DFT results

When Co2Gd [No. 227] is calculated with Meep, on r2SCAN, the image contrast of the mask's dense lines is 93.4 % and the mask-induced best-focus difference between two pitches is 10.9 nm.
We ran Meep, on r2SCAN on Ir3Mg2Zr [No. 65] and found that its image contrast of the mask's dense lines is 93.0 % and its mask-induced best-focus difference between two pitches is 9.6 nm.
When AlMg3Ni4Y16 [No. 160] is calculated with Meep, on r2SCAN, the image contrast of the mask's dense lines is 93.4 % and the mask-induced best-focus difference between two pitches is 14.3 nm.
We ran Meep, on r2SCAN on CaGe2Pd4 [No. 136] and found that its image contrast of the mask's dense lines is 97.2 % and its mask-induced best-focus difference between two pitches is 7.2 nm.